First-principles data

bare W(110), surface W atom (bonded to 10 W, and to Cl and Ta of the adsorbate; 0.1 Å above the adsorbate-free surface's top heavy atom; one of 2 alike) beside intact adsorbed TaCl5, coverage 0.88 per nm² | r²SCAN+rVV10 (remark: partly dissociated, with a bond stretched by over 18%; at best metastable, as a reacted form is lower) | shortest bond length W-W: 2.73 Å | longest bond length W-W: 3.19 Å | bond length W-Cl (to the adsorbate): 2.57 Å | bond length W-Ta (to the adsorbate): 3.20 Å